{"compound": "GaSe(0001) [P6₃/mmc] with a CdTe(110) overlayer", "method": "r²SCAN+rVV10 with HSE06 band edges", "valence band offset (film relative to the substrate) [eV]": 0.0353, "conduction band offset (film relative to the substrate) [eV]": -0.467}
{"compound": "hexagonal MoTe₂(0001) with a Nd₂O₃(0001) overlayer", "method": "r²SCAN+rVV10 with HSE06 band edges", "remark": "4f levels left out", "valence band offset (film relative to the substrate) [eV]": -1.09, "conduction band offset (film relative to the substrate) [eV]": 2.97}
{"compound": "BaSnO₃(100) with an Ag₃PS₄(100) overlayer", "method": "r²SCAN+rVV10 with HSE06 band edges", "valence band offset (film relative to the substrate) [eV]": 0.974, "conduction band offset (film relative to the substrate) [eV]": 0.686}
{"compound": "CaS(100) with a BaSrTi₂O₆(110) [perovskite (100)] overlayer", "method": "r²SCAN+rVV10 with HSE06 band edges", "valence band offset (film relative to the substrate) [eV]": -1.72, "conduction band offset (film relative to the substrate) [eV]": -1.81}
{"compound": "Ag₂ZnSiS₄(010) with a La₃TaO₇(110) overlayer", "method": "r²SCAN+rVV10 with HSE06 band edges", "valence band offset (film relative to the substrate) [eV]": 0.164, "conduction band offset (film relative to the substrate) [eV]": 2.11}
{"compound": "P63/mmc MoTe2(0001) on R-3c Al2O3(0001)", "method": "r²SCAN+rVV10 with HSE06 band edges", "valence band offset (film relative to the substrate) [eV]": 2.04, "conduction band offset (film relative to the substrate) [eV]": -4.95}
{"compound": "KLaO₂(0001) with a hexagonal MoTe₂(0001) overlayer", "method": "r²SCAN+rVV10 with HSE06 band edges", "valence band offset (film relative to the substrate) [eV]": -0.164, "conduction band offset (film relative to the substrate) [eV]": -4.08}
{"compound": "tetragonal HfO₂(100) with a cubic CdSe(110) overlayer", "method": "r²SCAN+rVV10 with HSE06 band edges", "valence band offset (film relative to the substrate) [eV]": 1.94, "conduction band offset (film relative to the substrate) [eV]": -2.97}
{"compound": "Y₂SiO₅(201̄) with an InVO₄(010) overlayer", "method": "r²SCAN+rVV10 with HSE06 band edges", "valence band offset (film relative to the substrate) [eV]": -0.421, "conduction band offset (film relative to the substrate) [eV]": -2.33}
{"compound": "P212121 Ag2GeO3(001) on Pm-3m SrTiO3(110)", "method": "r²SCAN+rVV10 with HSE06 band edges", "valence band offset (film relative to the substrate) [eV]": 0.594, "conduction band offset (film relative to the substrate) [eV]": -1.50}
{"compound": "TiO₂(100) [P4₂/mnm] with a CdSnAs₂(101) overlayer", "method": "r²SCAN+rVV10 with HSE06 band edges", "valence band offset (film relative to the substrate) [eV]": 2.85, "conduction band offset (film relative to the substrate) [eV]": -0.335}
{"compound": "Ca₄As₂O(001) with a BaSe₃(001) overlayer", "method": "r²SCAN+rVV10 with HSE06 band edges", "valence band offset (film relative to the substrate) [eV]": -1.08, "conduction band offset (film relative to the substrate) [eV]": -1.08}
{"compound": "BeS(110) with a ZnO(101̄0) overlayer", "method": "r²SCAN+rVV10 with HSE06 band edges", "valence band offset (film relative to the substrate) [eV]": -0.425, "conduction band offset (film relative to the substrate) [eV]": -1.98}
{"compound": "Ba₂OTe(001) with a SrSb₂O₆(101̄2) overlayer", "method": "r²SCAN+rVV10 with HSE06 band edges", "valence band offset (film relative to the substrate) [eV]": -2.48, "conduction band offset (film relative to the substrate) [eV]": -0.0406}
{"compound": "P-3m1 CaMg2As2(0001) on Pm-3m SrTiO3(110)", "method": "r²SCAN+rVV10 with HSE06 band edges", "valence band offset (film relative to the substrate) [eV]": 3.01, "conduction band offset (film relative to the substrate) [eV]": 1.51}
{"compound": "GeSb₂Te₄(0001) with a cubic ZrO₂(111) overlayer", "method": "r²SCAN+rVV10 with HSE06 band edges", "valence band offset (film relative to the substrate) [eV]": -2.92, "conduction band offset (film relative to the substrate) [eV]": 1.84}
{"compound": "RbBr(100) with a LiC(101) overlayer", "method": "r²SCAN+rVV10 with HSE06 band edges", "valence band offset (film relative to the substrate) [eV]": 0.303, "conduction band offset (film relative to the substrate) [eV]": -0.414}
{"compound": "cubic HfO₂(111) with a Ba₂ZrO₄(001) overlayer", "method": "r²SCAN+rVV10 with HSE06 band edges", "valence band offset (film relative to the substrate) [eV]": 0.359, "conduction band offset (film relative to the substrate) [eV]": -0.463}
{"compound": "Cu₃NbS₄(100) with a Zn₃P₂(001) overlayer", "method": "r²SCAN+rVV10 with HSE06 band edges", "valence band offset (film relative to the substrate) [eV]": 2.05, "conduction band offset (film relative to the substrate) [eV]": 0.646}
{"compound": "La₂Si₂O₇(011) with a GaAs(110) overlayer", "method": "r²SCAN+rVV10 with HSE06 band edges", "valence band offset (film relative to the substrate) [eV]": 2.45, "conduction band offset (film relative to the substrate) [eV]": -3.19}
{"compound": "Bi₂S₃(100) with a SrZnF₄(001) overlayer", "method": "r²SCAN+rVV10 with HSE06 band edges", "valence band offset (film relative to the substrate) [eV]": -3.40, "conduction band offset (film relative to the substrate) [eV]": 2.63}
{"compound": "Cr₂O₃(0001) with a GeS(100) overlayer", "method": "r²SCAN+rVV10 with HSE06 band edges", "valence band offset (film relative to the substrate) [eV]": 1.56, "conduction band offset (film relative to the substrate) [eV]": -1.30}
{"compound": "SnWO₄(010) with a ZnO(112̄0) overlayer", "method": "r²SCAN+rVV10 with HSE06 band edges", "valence band offset (film relative to the substrate) [eV]": -0.905, "conduction band offset (film relative to the substrate) [eV]": -0.162}
{"compound": "cubic GeTe(100) with a TiS₂(0001) overlayer", "method": "r²SCAN+rVV10 with HSE06 band edges", "valence band offset (film relative to the substrate) [eV]": -0.698, "conduction band offset (film relative to the substrate) [eV]": -0.365}